Calculated properties

According to rev-vdW-DF2, ZrPt2SSe5 (P3m1) has a volume of 21.8 Å³/atom.

According to r2SCAN, hexagonal Hf4SnC2As (P-6m2) has a formation energy of -1.02 eV/atom.